{"compound": "V2SiO4", "space_group": "No. 227", "system": "temperature: 300", "method": "Boltzmann equation in r2SCAN+U", "mean width of the phonons, as a share of their frequency, at 300 K by the Boltzmann equation in r2SCAN+U [%]": 0.62, "share of the lattice thermal conductivity that is tunnelling between modes at 300 K by the Boltzmann equation in r2SCAN+U [%]": 1.26}
{"compound": "Zn3MnO4", "space_group": "P-43m", "system": "temperature: 300", "method": "Boltzmann equation in r2SCAN+U", "mean width of the phonons, as a share of their frequency, at 300 K by the Boltzmann equation in r2SCAN+U [%]": 0.82, "share of the lattice thermal conductivity that is tunnelling between modes at 300 K by the Boltzmann equation in r2SCAN+U [%]": 1.42}
{"compound": "LiNiO2", "space_group": "C2/m", "system": "temperature: 300", "method": "Boltzmann equation in r2SCAN+U", "mean width of the phonons, as a share of their frequency, at 300 K by the Boltzmann equation in r2SCAN+U [%]": 2.20, "share of the lattice thermal conductivity that is tunnelling between modes at 300 K by the Boltzmann equation in r2SCAN+U [%]": 2.00}
{"compound": "NiMoB2O6", "space_group": "No. 148", "system": "temperature: 300", "method": "Boltzmann equation in r2SCAN+U", "mean width of the phonons, as a share of their frequency, at 300 K by the Boltzmann equation in r2SCAN+U [%]": 0.91, "share of the lattice thermal conductivity that is tunnelling between modes at 300 K by the Boltzmann equation in r2SCAN+U [%]": 1.37}